We ran HSE on Sr₂RhSbO₆ in P2₁/c, monoclinic and found that its computed band gap Eg is 2.03 eV.
We ran r2SCAN+rVV10 on RbAgPu₂Te₄ in Cmcm, orthorhombic and found that its formation energy from the elements is -1.20 eV per atom.
We ran r2SCAN+rVV10 on C₃₀H₃₆B₂O₄ in P-1, triclinic and found that its EFG Vzz (B) is 2.63 ×10²¹ V/m², its asymmetry parameter η of the B EFG tensor is 0.87, its magnitude of the B quadrupole coupling constant is 2.59 MHz and its frequency of the uppermost B NQR line is 1.45 MHz.
When WMo₈ in I4/mmm, tetragonal is calculated with r²SCAN, the mean net atomic charge of W from Bader analysis is -0.14 e and the mean net atomic charge of Mo from Bader analysis is 0.02 e.
When YMgPd₂In₄ in Amm2, orthorhombic is calculated with r²SCAN, the interband contribution to ε2 at 0.5 eV is 75, the interband contribution to ε2 at 0.75 eV is 47, the interband contribution to ε2 at 1 eV is 42, the interband contribution to ε2 at 1.25 eV is 28, the interband contribution to ε2 at 1.5 eV is 21 and the interband contribution to ε2 at 2 eV is 20.
We ran r²SCAN on Zr₃Ru₂Si₄ in C2/m, monoclinic and found that its average interband ε₂ between 800 and 2500 nm is 33.
When Cs₂AgAsSe₄ in P-1, triclinic is calculated with r2SCAN+rVV10, the formation energy from the elements is -0.73 eV per atom.
When Cu₄Au₄In in I4/m, tetragonal is calculated with r²SCAN, the L* value is 82, the CIE 1976 a* coordinate is 7, the b* (CIELAB color) is 4 and the CIE 1976 a,b chroma is 8.
We ran r²SCAN on CaMgZn₁₁ in C2/m, monoclinic and found that its shear modulus G is 40.2 GPa, its elastic modulus is 102 GPa, its negative ratio of transverse to axial strain is 0.27, its crystal density is 6.28 g/cm^3, its bulk modulus of elasticity is 72.5 GPa and its elastic anisotropy index Aᵁ is 0.76.
We ran r²SCAN on Ba₈Bi₁₀O₂₇ in R-3, rhombohedral and found that its bulk modulus B is 102 GPa.
We ran r2SCAN+U+rVV10 on KPbMnCl₆ in C2/c, monoclinic and found that its effective density of states in the valence band at 300 K is 8.7e+19 cm^-3, its spacing between the uppermost valence band and the next one of like spin is 0.00 eV and its energy separation between the spin-up and spin-down valence-band maxima is 0.20 eV.
We ran r²SCAN on CaZn₆Ga₂ in P4/mmm, tetragonal and found that its real permittivity ε′ at 633 nm is -8.9 and its ε2 at 633 nm is 31.
We ran r²SCAN on SrMg₂Zn₂Ga₂ in R-3m, rhombohedral and found that its N_4d(EF) of Sr in states/(eV·Sr atom) is 0.53, its N_3d(EF) of Zn in states/(eV·Zn atom) is 0.008, its N_4s(EF) of Ga in states/(eV·Ga atom) is 0.011 and its N_4p(EF) of Ga in states/(eV·Ga atom) is 0.31.
We ran r²SCAN on Sr₂Pt₄CuGe₃ in P-4m2, tetragonal and found that its density of states at the Fermi energy including spin-orbit interaction is 0.50 per eV per atom.
We ran r²SCAN on Ca₃Pd₂Pt in P4/mmm, tetragonal and found that its reflectance at a wavelength of 450 nm is 50 %, its reflectance at a wavelength of 550 nm is 68 %, its reflectance at a wavelength of 633 nm is 75 % and its reflectance at a wavelength of 650 nm is 75 %.
We ran r²SCAN on K₂CuMnS₄ in Fddd, orthorhombic and found that its formation energy from the elements is -0.94 eV per atom.